Calculated properties

Within rev-vdW-DF2, CF2O/Co(0001) (remark: this method missed its lab check on binding energies) is found to have a harmonic free energy of adsorption at 10 Pa and 200 °C of 0.73 eV, a harmonic free energy of adsorption at 10 Pa and 300 °C of 0.99 eV and a harmonic free energy of adsorption at 10 Pa and 400 °C of 1.24 eV.

Within r²SCAN+rVV10//rev-vdW-DF2, Al(N(CH3)2)2(iPr-amd) adsorbed on Al/Ni-terminated NiAl(110) (iPr-amd: N,N'-diisopropylacetamidinate) (remark: the same calculation in rev-vdW-DF2 missed its lab check on binding energies) is found to have a harmonic free energy of adsorption at 10 Pa and 200 °C of -0.30 eV, a harmonic free energy of adsorption at 10 Pa and 300 °C of 0.07 eV and a harmonic free energy of adsorption at 10 Pa and 400 °C of 0.44 eV.